compound & space group & system & functional & remark & result \\
\hline
BaSiF6 & R-3m & +3% uniaxial strain along [0001] & r²SCAN & - & strain energy per atom 3.953 meV per atom; stress along the uniaxial loading direction (positive for tension) 3.042 GPa \\
Ga$_2$SnTe & I-42d, #122 & - & r²SCAN & - & V/N 30 Å3/atom \\
A15 V$_3$Au & - & - & MACE-MPA-0 (machine-learned potential) & - & enthalpy of formation 0.0 eV/atom \\
Na2BaSrP2 & P-4m2 & - & r²SCAN & without LO-TO splitting & maximum zone-center phonon frequency (no LO-TO splitting) 228 cm^-1 \\
TiSnS4 & I-4 & on the lattice of HfSnS4 & LDA & doubtful: it relaxed to a cell whose proportions differ from the given one's by over 8% & theoretical E$_g$ (direct) 0.989 eV \\
BAl$_3$Sb$_4$ & R3m, #160 & - & LDA & - & V/N 26 Å3/atom \\
V$_2$B$_3$ & Cmcm, #63 & +2% biaxial strain in the (001) plane & HSE & - & theoretical energy band gap 0.0 eV \\
Mg$_2$ZnSi & Amm2, #38 & - & r²SCAN & - & DOS near E$_F$ (about ±0.2 eV) 0.261 states/eV per atom; mean magnitude of the group velocity on the Fermi surface 9.180 10⁵ m/s; ħω_p (directional average) 5.834 eV; mean ρ$_0$ × λ over crystal directions 14.71 10⁻¹⁶ Ω m² \\
WMoCrC$_3$ & P-6, #174 & - & HSE & - & DOS near E$_F$ (about ±0.2 eV) 0.154 states/eV per atom \\
LaNi$_2$Ga$_5$ & Immm, #71 & - & r²SCAN & - & theoretical energy band gap 0.0 eV \\
MgAl$_5$ & P-62m, #189 & - & PET-OMat-S (machine-learned potential) & - & V/N 17 Å3/atom \\
TiZrW$_2$N$_4$ & Amm2, #38 & - & AM05 & - & DOS near E$_F$ (about ±0.2 eV) 0.186 states/eV per atom \\